Simulation summary

At the r2SCAN with spin–orbit coupling level, Zn<sub>2</sub>PdO<sub>4</sub> in Imma (remark: The undoped crystal's own electrons and holes change the coefficient by 10 μV/K or more up to 10¹⁸ per cm³ at 300 K, up to 10²⁰ at 600 K and up to 10²⁰ at 900 K, and the second set's often at heavier doping and lower temperature too. Those values, of which some even have their sign reversed, hang on the gap, and on giving electrons and holes the same relaxation time. r2SCAN usually makes a gap too narrow. HSE06 gives these bands a gap of 1.53 eV) shows a undoped conductivity over relaxation time (300 K) of 0.014 ×10¹⁸ per Ω m s, a undoped conductivity over relaxation time (600 K) of 0.52 ×10¹⁸ per Ω m s and a undoped conductivity over relaxation time (900 K) of 2.3 ×10¹⁸ per Ω m s.